Within LDA, a substitutional Bi impurity at the S site (site 3 of 3) in HfS₃ (P2₁/m) (1/24 substitution) is found to have a theoretical widest gap near the Fermi level of 0.234 eV and a theoretical gap between filled and empty levels of 0.000 eV. Measurements on undoped HfS3 (ZrSe3 type, P21/m) find an optical gap of 2.8 eV (optical absorption). Within HSE06, a neutral O interstitial in K₃TiTa₂O₉ (P3̄m1) (30-atom cell, chemical potentials of the pure elements) (remark: doubtful: it includes the strain energy of another functional's geometry) is found to have a formation energy of 0.74 eV. Within MACE-MPA-0 (machine-learned potential), a neutral O vacancy in Ba₂ScRuO₆ (Fm3̄m) (30-atom cell, chemical potentials of the pure elements) (remark: not the ground state) is found to have a formation energy of 3.39 eV. Within HSE06, the (100) Fe₃Pt₄Ni₂ surface (C2/m) (film thickness 3.9 Å) (remark: doubtful: the cells may be in different spin or electronic states, so their differences needn't come from the stated change) is found to have a work function of 4.15 eV.